{"formula": "InGa₃TeSe₂S", "sg": "Cm", "xc": "LDA", "remark": "doubtful: it includes the strain energy of another functional's geometry", "energy of mixing from In4TeSe2S and Ga4TeSe2S in the Cm structure [meV/atom]": 5.451}